Compound  Symmetry  Case  Theory  Remark  Result
MnKSbCl6  P312  neutral interstitial K, 27-atom supercell  RS-DDH  doubtful  calculated largest energy gap near the Fermi level 2.748 eV
ordered Cd0.75Zn0.25S0.25Te0.75  R3m  (11-20) slab, 6.6 Å thick film  PBEsol  -  E_vac − E_VBM 5.38 eV
Hf2S  P63/mmc  (11-20) surface, 6.7 Å film  BEEF-vdW  -  DOS within ~0.2 eV of E_F 0.741 states/eV per atom
AlPd5Hf  P4/mmm  neutral Al-on-Pd antisite defect (11-fold site), 56-atom supercell  mTASK  -  DOS within ~0.4 eV of E_F 0.132 states/eV per atom
AgTi2  I4/mmm  Pd on the Ag site, 1 out of 9  optPBE-vdW  -  DOS within ~0.4 eV of E_F 0.850 states/eV per atom
In6Co  P4/mmm  neutral Co vacancy, 28-atom simulation cell, In-rich chemical potentials  PET-OMat-S (machine-learned potential)  -  E_form 0.18 eV
TiBi2  Fddd  (010) surface, 10.1 Å film  HSE06  -  DOS within ~0.2 eV of E_F 0.501 states/eV per atom
NbZnF6  P312  -  BEEF-vdW  -  DOS within ~0.4 eV of E_F 0.978 states/eV per atom
CoPtNi2Si5  P3m1  Zn substituting for Si (site 5 of 5), 1 in 20  r2SCAN  -  DOS within ~0.4 eV of E_F 0.361 states/eV per atom
InGa3Al2N6  C2  O substituting for N (site 1 of 3), 1 in 18  PBEsol  -  calculated largest energy gap near the Fermi level 1.622 eV; calculated E_gap (HOMO-LUMO) 0.000 eV
RhBr3 (rhodium bromide)  C2/m  -  rVV10  -  volume per atom 26.6 Å³/atom
Al3CuY2  P3m1  -  r2SCAN  -  cell parameter a 4.446 angstrom; lattice parameter c 7.229 angstrom